Task: estimate the r²SCAN result for Y_Lu in LuCoMnSi2 (I-4m2) (site fraction 1/5).
Answer: density of electronic states g(E) within roughly 0.4 eV on either side of the Fermi level 0.533 states/eV per atom, spin polarization ratio near the Fermi energy 20.51 %, M_tot per cell 16.72 μ_B and maximum spin magnetic moment on a single atom 2.827 μ_B